{"formula": "monoclinic Li2FeAlO4", "sg": "Pc, #7", "xc": "r2SCAN+U", "volumetric mass density [g/cm³]": 3.15, "energy relative to the most stable decomposition products [meV atom⁻¹]": 34}
{"formula": "trigonal Al3AsS3", "sg": "P3m1, #156", "xc": "hybrid DFT (HSE06)", "valence band complexity factor N_v*K* from HSE06": 2.9, "m_h* in the lightest direction (HSE06) [m_0]": 0.32, "smallest HSE06-calculated vertical energy distance from the hole band to the next band near the VB edge [eV]": 0.21, "assured N_v*K* for holes (HSE06)": 2.9, "assured hole density-of-states effective mass (HSE06) [m_0]": 0.99}